Q: What does PET-OMAD-S (machine-learned potential) give for Cd4Pt2InAl (P-6m2)?
A: The Voigt–Reuss–Hill shear modulus is 38.14 GPa, the Young's modulus (Voigt–Reuss–Hill average) is 102.6 GPa, the elastic modulus C11 is 174.8 GPa, the elastic modulus C12 is 106.1 GPa, the elastic modulus C13 is 64.41 GPa and the elastic modulus C33 is 174.6 GPa.

Q: What does r2SCAN give for Al5CuPt2 (Pm)?
A: The volumetric mass density is 8.347 g/cm^3, the average distance from each atom to its closest neighbor is 2.551 angstrom, the cell length a is 4.467 angstrom, the lattice parameter b is 3.056 angstrom, the c-axis lattice parameter is 8.790 angstrom and the conventional unit-cell parameter β is 102.6 °.

Q: What does r2SCAN give for LuCdNO (Pmma) (constrained to the MgLuNO lattice) (remark: doubtful)?
A: The direction-averaged optical dielectric constant is 5.496 and the mean long-wavelength refractive index is 2.344.

Task: estimate the optB88-vdW result for FeB-type HfB.
Answer: density of states within about 0.2 eV of the Fermi energy 0.459 states/eV per atom